{"formula": "AlI₃* + ScI₃* → AlI₄* + ScI₂* on Al₃Sc(111) (Al/Sc termination)", "xc": "harmonic transition-state theory on optB88-vdW//rev-vdW-DF2", "remark": "the same calculation in rev-vdW-DF2 missed its lab check on barriers; the barrier may be too low, as DFT didn't follow the whole path; only an estimate, as no saddle converged", "log10 k_fwd (s⁻¹ per site, unit coverages) at 200 °C": -4.8, "log10 k_fwd (s⁻¹ per site, unit coverages) at 300 °C": -1.7, "log10 k_fwd (s⁻¹ per site, unit coverages) at 400 °C": 0.5}
{"formula": "dissociative electron attachment to gas-phase BHBr yielding BBr⁻ + H", "xc": "CCSD(T)//ωB97X-D3(BJ)", "remark": "not checked against measurements", "thermodynamic threshold energy at 0 K [eV]": 2.50}
{"formula": "La-substituted AlN in the zinc blende structure, with a La cation site fraction of 16.7%", "case": "zero external stress, random alloy modelled by one Al₄₀La₈N₄₈ SQS", "xc": "r2SCAN+rVV10", "remark": "not checked against measurements", "cell length a [Å]": 4.556}
{"formula": "single Hf adatom on substrate-free graphene with a Stone-Wales defect", "xc": "RPBE on r2SCAN+rVV10 geometries", "remark": "the same calculation in r2SCAN+rVV10 missed its lab check", "binding energy at the most stable site, relative to the free atom (positive = bound) [eV]": 2.87, "transition-state energy for penetration relative to the free atom [eV]": 0.47, "energy of the most strongly bound site measured from the adatom state on the pristine sheet [eV]": -1.98, "energy at the top of the pass-through path measured from the adatom state on the pristine monolayer [eV]": 1.35}
{"formula": "amorphous SiO₂ with 4.1 OH/nm²", "case": "reaction O-H* + Hf(NMe2)4 → O-Hf(NMe2)3* + HNMe2 (Hf(NMe2)4 = tetrakis(dimethylamido)hafnium) at a full inhibitor layer of butanoic acid (bound by nPrCOOH + OH* → C4H7O2* + H2O; 3.4 per nm²), supercell area 1.45 nm², p_gas = 10 Pa", "xc": "transition-state theory on rev-vdW-DF2//r2SCAN+rVV10", "remark": "not checked against measurements; an unconfirmed saddle; one patch of a glass that a learned potential made; the slab has a lower form; with estimated vibrations", "log10(net TOF / s⁻¹) at 150 °C, without competing reactions": -14.1, "log10(net TOF / s⁻¹) at 250 °C, without competing reactions": -12.4, "log10(net TOF / s⁻¹) at 350 °C, without competing reactions": -11.2}
{"formula": "gaseous HfHCl⁻", "case": "doublet, anion of: chlorohydridohafnium", "xc": "ωB97X-D3(BJ)", "charge on the Hf atom from Hirshfeld population analysis (HPA) [e]": -0.31, "charge on the H atom from Hirshfeld population analysis (HPA) [e]": -0.29, "charge on the Cl atom from Hirshfeld population analysis (HPA) [e]": -0.40, "spin population (Hirshfeld) of the hafnium atom": 0.99, "spin population (Hirshfeld) of the hydrogen atom": 0.00, "spin population (Hirshfeld) of the chlorine atom": 0.01}
{"formula": "polar orthorhombic (space group No. 29) HfO₂ with Sn on 6.25% of cation sites and uncompensated V_O on 3.12% of the O sublattice", "case": "stress-free, one Hf₃₀Sn₂O₆₂ SQS, homogeneous ferroelectric reversal, oxygen shifting across the cation planes via the Pbcm phase", "xc": "r2SCAN+rVV10", "remark": "this method missed its lab check; real films switch at far lower fields", "intrinsic coercive field for forward switching, from the steepest slope of the energy path [MV/cm]": 15.6, "intrinsic Ec from the steepest slope of the path (backward) [MV/cm]": 16.1}
{"formula": "CH₂CNHC on the (0001) surface of ruthenium", "xc": "rev-vdW-DF2", "adsorbate net charge from Bader charge analysis [e]": -0.80, "Δφ on adsorption at 1.02 nm² per adsorbate [eV]": -0.64, "highest harmonic vibrational frequency of the adsorbate [cm⁻¹]": 3314}
{"formula": "diffusion of the O vacancy along the (-111) twin boundary in monoclinic HfO2", "case": "charge +2", "xc": "DD-PBE0", "remark": "not checked against measurements; no finite-size charge correction; the two grains differ in potential", "migration barrier along [101] [eV]": 0.90, "in-plane migration barrier perpendicular to [101] [eV]": 1.08, "minimum migration barrier over directions, relative to the bulk value [eV]": 0.07}
{"formula": "molybdenum", "sg": "Im-3m", "case": "free-standing (111) slab, 1.37 nm thick,, 15 monolayers, 300 K, transport along [10-1], projected onto atomic spheres", "xc": "DFT-r2SCAN", "layer-resolved ballistic conductance fraction (layer 7 from the top) [%]": 5.2, "layer-resolved ballistic conductance fraction (layer 8 from the top) [%]": 6.8}
{"formula": "Si-Ge bond oxidation in an aqueous medium with H₂O₂ as the oxidizing agent (SiGe represented by a Si(GeH₃)(OH)₂-GeH₃ cluster)", "case": "with 3 extra water molecules treated explicitly, 1 mol L⁻¹ etchant, oxidation via a multistep mechanism", "xc": "PBE0-D3(BJ)/SMD//B3LYP-D4", "remark": "this method missed its lab check; the change with temperature is unreliable; ωB97M-V's barriers for Ge and SiGe are far above those from measured etch rates", "log10 of the Eyring rate constant per bond (s⁻¹) at 80 °C and 1 M etchant": -1.1}
{"formula": "shorted FeCAP made of (001)-oriented Pca21 Hf₀.₅Zr₀.₅O₂ and W(110) electrodes", "case": "8-cation-layer ordered-alloy film, bcc-W electrodes strained to the film lattice, monodomain, sharp interfaces, P relative to cubic fluorite, top interface with 1/2 extra O per terminal cation", "xc": "r2SCAN+rVV10", "remark": "not checked against measurements", "up-minus-down polarization difference in n-type SBH, averaged over both electrodes [eV]": -0.34, "areal energy difference ΔE/A (polarised up minus polarised down) [J m⁻²]": -0.07, "VTE at which both polarities are equally favorable in energy (first-order estimate) [V]": 0.06}
{"formula": "the gas-phase ion-pair formation e⁻ + SeCl(NEtMe) → SeCl⁻ + NEtMe⁺ (rearranged) + e⁻", "xc": "CCSD(T)//ωB97X-D3(BJ)", "remark": "not checked against measurements", "thermodynamic threshold energy at 0 K [eV]": 5.17}
{"formula": "titanium mononitride", "sg": "Fm-3m", "case": "V_Ti–Cl complex, chlorine with 6 N and 4 Ti in its coordination shell", "xc": "RPBE on rescaled r2SCAN geometries", "remark": "not checked against measurements; the small cell strains the interstitial, raising its energy", "interstitial Cl–vacancy binding energy without zero-point correction (positive = attractive) [eV]": 2.21, "energy released when the vacancy captures an interstitial Cl atom (positive if exothermic, with r²SCAN zero-point correction) [eV]": 2.22}
{"formula": "Ar + Ru system (two neutral atoms in free space)", "case": "energetically lowest electronic state obtained", "xc": "scalar-relativistic r2SCAN", "highest occupied molecular orbital (HOMO) energy at r = 2 Å [eV]": -3.75, "highest occupied molecular orbital (HOMO) energy at r = 2.2 Å [eV]": -3.91, "highest occupied molecular orbital (HOMO) energy at r = 2.4 Å [eV]": -4.17, "highest occupied molecular orbital (HOMO) energy at r = 2.6 Å [eV]": -4.22, "highest occupied molecular orbital (HOMO) energy at r = 2.8 Å [eV]": -4.20, "highest occupied molecular orbital (HOMO) energy at r = 3 Å [eV]": -4.21}
{"formula": "zinc-blende AlAs", "sg": "F-43m", "case": "Ga on Al's site, neutral, 1e20 defects/cm³", "xc": "r2SCAN + T-matrix and Boltzmann transport", "remark": "this method missed its lab check", "average inverse relaxation time for phonon-defect scattering at 0.5 THz [ns⁻¹]": 0.0054, "average inverse relaxation time for phonon-defect scattering at 1 THz [ns⁻¹]": 0.11, "average inverse relaxation time for phonon-defect scattering at 1.5 THz [ns⁻¹]": 0.85, "average inverse relaxation time for phonon-defect scattering at 2 THz [ns⁻¹]": 6.4, "average inverse relaxation time for phonon-defect scattering at 3 THz [ns⁻¹]": 32, "average inverse relaxation time for phonon-defect scattering at 4 THz [ns⁻¹]": 17}
{"formula": "elementary step CCHCHCHCC* → CCCHCHCC* + H* at the Al/Ni-terminated (110) surface of NiAl", "xc": "rev-vdW-DF2", "remark": "this method missed its lab check", "activation energy (Ea) relative to the adsorbed reactant state [eV]": 1.02}
{"formula": "cubic diamond (carbon)", "case": "Al at a substitutional site (Al_{C}), q = -1", "xc": "r2SCAN + T-matrix", "remark": "not checked against measurements", "phonon frequency at the scattering resonance [THz]": 12}
{"formula": "gas-phase dissociative ionization e⁻ + Hf(vinyl)(OMe)3 → Hf(OMe)3⁺ + C2H3 + 2 e⁻", "xc": "r2SCAN-D4//ωB97X-D3(BJ)", "remark": "not checked against measurements", "thermodynamic threshold energy at 0 K [eV]": 9.47}
{"formula": "conversion of adsorbed AlH₃I and adsorbed TiI₃ into adsorbed TiHI₃ and adsorbed AlH₂I on Al-terminated Al₃Ti(110)", "xc": "RPBE//rev-vdW-DF2", "reaction barrier referenced to the separately adsorbed reactants [eV]": 0.29}
{"formula": "Si (001) (2×1 phase, H-capped elsewhere)", "case": "gain peak (mostly the antisymmetric Ge-H stretch of GeH3 bonded to Ge) in the infrared difference spectrum (after less before, reacting groups only, field normal to the surface, 20 cm-1 line width) of the step Ge2H6(g) → GeH3* + GeH3* (at neighbouring atoms of two dimers in one row (bare Si and bare Ge)), simulation cell of 2.4 nm²", "xc": "r2SCAN+rVV10", "remark": "not checked against measurements; this method's intensities are noisy on Si and Ge, and weak ones by twofold or more; the product may have lower forms", "integrated absorption intensity A gained per cell, as for one IR line of equal height [km/mol]": 24}
{"formula": "[Ni(C₃H₄N₂)(H₂O)₅]²⁺ + C₃H₄N₂ ⇌ [Ni(C₃H₄N₂)₂(H₂O)₄]²⁺ + H₂O in water", "case": "ligand, in any protonation state: imidazole", "xc": "PBE0-D3(BJ)/SMD//B3LYP-D4 with 12 explicit outer waters", "remark": "the same calculation in ωB97M-V/SMD missed its lab check; the method's mean absolute error on like measurements is 2.2 log units", "lg K for complex formation at 25 °C": 4.8}
{"formula": "gas-phase reaction AsCl2(NEt2) → AsCl2 + NEt2", "xc": "a collision-limit estimate on ωB97M-V//PBE0-D3(BJ)", "remark": "not checked against measurements", "upper-limit estimate of log10(k∞ / s⁻¹) at T = 200 °C": -7.1, "upper-limit estimate of log10(k∞ / s⁻¹) at T = 300 °C": -2.5, "upper-limit estimate of log10(k∞ / s⁻¹) at T = 400 °C": 0.8}
{"formula": "wurtzite ZnO", "sg": "P63mc", "case": "vanadium (V, which isn't a vacancy) on Zn's site", "xc": "DD-RSH-CAM", "remark": "this method missed its lab check on levels", "zero-phonon line (ZPL) for electron capture at q = +2 [eV]": 2.09, "lattice relaxation energy for electron capture by the +2 charge state [eV]": 1.27, "mean phonon energy Eph for capture of an electron by the +2 charge state [meV]": 86, "lower limit of the Huang-Rhys parameter for electron capture at q = +2": 14.6, "classical barrier for nonradiative electron capture in the +2 charge state [eV]": 0.13, "Eem (radiative e⁻ capture, initial charge +2) [eV]": 0.82}